First-principles data

We ran G0W0@ωB97X-D3(BJ)//ωB97X-D3(BJ) on gaseous SiCl(OMe)2 (name: chlorodimethoxosilicon) (remark: not checked against measurements) and found that its binding energy of the occupied level numbered 13 from the HOMO, degenerate sets counted once is 16.2 eV, its binding energy of the occupied level numbered 14 from the HOMO, degenerate sets counted once is 16.8 eV, its binding energy of the occupied level numbered 15 from the HOMO, degenerate sets counted once is 18.1 eV, its binding energy of the occupied level numbered 16 from the HOMO, degenerate sets counted once is 22.7 eV, its binding energy of the occupied level numbered 17 from the HOMO, degenerate sets counted once is 23.3 eV and its binding energy of the occupied level numbered 18 from the HOMO, degenerate sets counted once is 25.1 eV.
We ran G0W0@ωB97X-D3(BJ)//ωB97X-D3(BJ) on gaseous CoOF2 (name: difluorooxocobalt) (remark: not checked against measurements) and found that its binding energy of the occupied level numbered 13 from the HOMO, degenerate sets counted once is 16.5 eV, its binding energy of the occupied level numbered 14 from the HOMO, degenerate sets counted once is 16.9 eV, its binding energy of the occupied level numbered 15 from the HOMO, degenerate sets counted once is 17.2 eV, its binding energy of the occupied level numbered 16 from the HOMO, degenerate sets counted once is 17.3 eV, its binding energy of the occupied level numbered 17 from the HOMO, degenerate sets counted once is 17.9 eV and its binding energy of the occupied level numbered 18 from the HOMO, degenerate sets counted once is 18.4 eV.
When gaseous MoO2Br2 (name: dibromodioxomolybdenum) is calculated with G0W0@ωB97X-D3(BJ)//ωB97X-D3(BJ) (remark: not checked against measurements), the binding energy of the occupied level numbered 13 from the HOMO, degenerate sets counted once is 29.0 eV.
We ran G0W0@ωB97X-D3(BJ)//ωB97X-D3(BJ) on gaseous CrOCl4 (name: tetrachlorooxochromium) (remark: not checked against measurements; spin-contaminated) and found that its binding energy of the occupied level numbered 13 from the HOMO, degenerate sets counted once is 13.8 eV, its binding energy of the occupied level numbered 14 from the HOMO, degenerate sets counted once is 13.9 eV, its binding energy of the occupied level numbered 15 from the HOMO, degenerate sets counted once is 14.0 eV, its binding energy of the occupied level numbered 16 from the HOMO, degenerate sets counted once is 14.6 eV, its binding energy of the occupied level numbered 17 from the HOMO, degenerate sets counted once is 14.7 eV and its binding energy of the occupied level numbered 18 from the HOMO, degenerate sets counted once is 14.8 eV.
When gaseous Co(EtCp)2 (name: bis(ethylcyclopentadienyl)cobalt) is calculated with G0W0@ωB97X-D3(BJ)//ωB97X-D3(BJ) (remark: not checked against measurements), the binding energy of the occupied level numbered 13 from the HOMO, degenerate sets counted once is 10.2 eV, the binding energy of the occupied level numbered 14 from the HOMO, degenerate sets counted once is 12.0 eV, the binding energy of the occupied level numbered 15 from the HOMO, degenerate sets counted once is 12.1 eV, the binding energy of the occupied level numbered 16 from the HOMO, degenerate sets counted once is 12.5 eV, the binding energy of the occupied level numbered 17 from the HOMO, degenerate sets counted once is 12.9 eV and the binding energy of the occupied level numbered 18 from the HOMO, degenerate sets counted once is 13.0 eV.
When gaseous MoCl(NCMe)2 (name: bis(acetonitrile)chloromolybdenum) is calculated with G0W0@ωB97X-D3(BJ)//ωB97X-D3(BJ) (remark: not checked against measurements), the binding energy of the occupied level numbered 13 from the HOMO, degenerate sets counted once is 14.3 eV, the binding energy of the occupied level numbered 14 from the HOMO, degenerate sets counted once is 15.5 eV, the binding energy of the occupied level numbered 15 from the HOMO, degenerate sets counted once is 15.7 eV, the binding energy of the occupied level numbered 16 from the HOMO, degenerate sets counted once is 17.3 eV, the binding energy of the occupied level numbered 17 from the HOMO, degenerate sets counted once is 24.1 eV and the binding energy of the occupied level numbered 18 from the HOMO, degenerate sets counted once is 24.2 eV.
We ran G0W0@ωB97X-D3(BJ)//ωB97X-D3(BJ) on gaseous HfCpF2 (name: (cyclopentadienyl)difluorohafnium) (remark: not checked against measurements) and found that its binding energy of the occupied level numbered 13 from the HOMO, degenerate sets counted once is 15.0 eV, its binding energy of the occupied level numbered 14 from the HOMO, degenerate sets counted once is 18.2 eV, its binding energy of the occupied level numbered 15 from the HOMO, degenerate sets counted once is 18.6 eV, its binding energy of the occupied level numbered 16 from the HOMO, degenerate sets counted once is 23.2 eV, its binding energy of the occupied level numbered 17 from the HOMO, degenerate sets counted once is 27.6 eV and its binding energy of the occupied level numbered 18 from the HOMO, degenerate sets counted once is 34.6 eV.
We ran G0W0@ωB97X-D3(BJ)//ωB97X-D3(BJ) on gaseous MoFCl3 (name: trichlorofluoromolybdenum) (remark: not checked against measurements) and found that its binding energy of the occupied level numbered 13 from the HOMO, degenerate sets counted once is 25.3 eV and its binding energy of the occupied level numbered 14 from the HOMO, degenerate sets counted once is 36.4 eV.